Calculated properties

A (100) slab of monoclinic CaFeO(AsO4) [#15] was studied in r²SCAN+U, where its surface energy equals 0.4 J/m2.
Within r2SCAN, the (101) surface of MgPd2Sn2 [Pmmn] is found to have a surface energy of 0.9 J/m2.
Within r2SCAN, a (21-31) slab of hexagonal TmNi3Ga2 [#191] (ISPIN = 1) is found to have a surface energy of 1.7 J/m2.
A (110) slab of cubic CaMg3Zn12S16 [#217] was studied in r2SCAN, where its surface energy equals 0.5 J/m2.
Within r2SCAN, the (131) surface of Sr5YO6 [C2/m] is found to have a surface energy of 0.5 J/m2.
Within r²SCAN+rVV10, a (10-14) slab of rhombohedral Sc16O15 [#166] is found to have a surface energy of 1.3 J/m2.
A (11-1) slab of monoclinic Ba15SrZr12Ti4O48 [#8] was studied in r2SCAN (remark: may be polar), where its surface energy equals 1.2 J/m2.
Within r2SCAN, a (11-20) slab of wurtzite BP [#186] is found to have a surface energy of 1.7 J/m2.